First-principles data

- WPtCl6 (P-3, No. 147): r2SCAN+rVV10 (remark: the magnetic order is undecided) maximum local moment m_max 0.59 μ_B, saturation magnetic polarisation Js 0.02 T, abs((N_↑ − N_↓)/(N_↑ + N_↓)) at EF 64 %, energy gain of the FM state over the most stable alternative spin configuration 0.0 meV per magnetic atom
- orthorhombic perovskite VCaO3: r2SCAN maximum local moment m_max 0.82 μ_B, saturation magnetic polarisation Js 0.22 T, abs((N_↑ − N_↓)/(N_↑ + N_↓)) at EF 100 %, energy gain of the FM state over the most stable alternative spin configuration 12 meV per magnetic atom
- NbMoMn3P5 (P-6m2): r2SCAN+rVV10 maximum local moment m_max 2.74 μ_B, energy gain of the FM state over the most stable alternative spin configuration -61 meV per magnetic atom
- CuPd4V2 (Immm, No. 71): r2SCAN maximum local moment m_max 1.59 μ_B, saturation magnetic polarisation Js 0.00 T, abs((N_↑ − N_↓)/(N_↑ + N_↓)) at EF 0.00 %, energy gain of the FM state over the most stable alternative spin configuration -123 meV per magnetic atom
- RuPdYO5 (C2/m, No. 12): r2SCAN maximum local moment m_max 1.47 μ_B, saturation magnetic polarisation Js 0.11 T, abs((N_↑ − N_↓)/(N_↑ + N_↓)) at EF 41 %
- CrVGe2 (P21/m, No. 11): r2SCAN maximum local moment m_max 2.62 μ_B, saturation magnetic polarisation Js 0.00 T, abs((N_↑ − N_↓)/(N_↑ + N_↓)) at EF 0.00 %
- GeTc2O6 (P42/mnm, No. 136): r2SCANh maximum local moment m_max 1.65 μ_B, saturation magnetic polarisation Js 0.00 T, energy gain of the FM state over the most stable alternative spin configuration -164 meV per magnetic atom
- Co4Si3 (P21, No. 4): r2SCAN (remark: the magnetic order is undecided) maximum local moment m_max 2.05 μ_B, saturation magnetic polarisation Js 0.33 T, abs((N_↑ − N_↓)/(N_↑ + N_↓)) at EF 41 %, energy gain of the FM state over the most stable alternative spin configuration 0.0 meV per magnetic atom
- LaCoC (P42/mmc): r2SCAN maximum local moment m_max 1.37 μ_B, saturation magnetic polarisation Js 0.00 T, abs((N_↑ − N_↓)/(N_↑ + N_↓)) at EF 0.00 %, energy gain of the FM state over the most stable alternative spin configuration -97 meV per magnetic atom
- Cr4Nb2C3 (P4/nmm, No. 129): r2SCAN maximum local moment m_max 2.86 μ_B
- La8Cu8MnO17 (P3m1): r2SCAN+U maximum local moment m_max 3.96 μ_B, saturation magnetic polarisation Js 0.00 T, energy gain of the FM state over the most stable alternative spin configuration -18 meV per magnetic atom
- BaCo2NbN3 (Pm): r2SCAN maximum local moment m_max 1.79 μ_B, saturation magnetic polarisation Js 0.00 T, abs((N_↑ − N_↓)/(N_↑ + N_↓)) at EF 0.00 %, energy gain of the FM state over the most stable alternative spin configuration -48 meV per magnetic atom
- Ir2InO6 (P21/m, No. 11): r2SCAN maximum local moment m_max 0.20 μ_B, saturation magnetic polarisation Js 0.00 T, energy gain of the FM state over the most stable alternative spin configuration -4 meV per magnetic atom
- MoSr2OS3 (Pca21, No. 29): r2SCAN maximum local moment m_max 1.30 μ_B, saturation magnetic polarisation Js 0.00 T, energy gain of the FM state over the most stable alternative spin configuration -56 meV per magnetic atom
- IrBaO4 (P1, No. 1): r2SCAN maximum local moment m_max 0.93 μ_B, saturation magnetic polarisation Js 0.00 T
- Ba2NiAs2 (Pbam): r2SCAN maximum local moment m_max 0.59 μ_B, saturation magnetic polarisation Js 0.00 T, energy gain of the FM state over the most stable alternative spin configuration -16 meV per magnetic atom